DFT results

DD-RSH-CAM with spin-orbit coupling predicts that I5 Li1 Zn1 [#1] has a calculated band gap of 3.25 eV.

HSE predicts that alpha-PbO2-type CaCl2 has a calculated band gap of 7.04 eV. As measured, CaCl2 (Pnnm) has a band gap of 10.5 eV (single crystal, XPS and quantum yield).

HSE predicts that Rb2In4O7 [P-31m] has a calculated band gap of 3.07 eV.

HSE gives Br3 Sb1 [#159] a calculated band gap of 3.24 eV.

HSE predicts that Cs1 F3 Hf2 Se3 [#147] has a calculated band gap of 1.31 eV.

HSE predicts that As2 K4 Zn1 [#166] has a calculated band gap of 1.43 eV.

HSE predicts that Bi1 Ca1 Na1 [#129] has a calculated band gap of 1.05 eV.

HSE predicts that KZnSb [P4/nmm] has a calculated band gap of 0.00 eV.

HSE predicts that SbAs3S6 [Pc] has a calculated band gap of 2.51 eV.

HSE gives K2 Na2 P2 Sr1 [#166] a calculated band gap of 1.50 eV.

HSE predicts that Co1 H5 Na2 [#123] has a calculated band gap of 2.71 eV.

HSE predicts that Cd2 I1 Sb3 [#15] has a calculated band gap of 1.42 eV.